Calculated properties

TaTiNbW4Cr (R-3m, #166) (R-3m atomic arrangement with 100% mixed pairs) was studied in HSE12s (remark: doubtful: it includes the strain energy of another functional's geometry), where its relative energy E_rel (reference: R3m ordering) equals -0.440 meV/atom.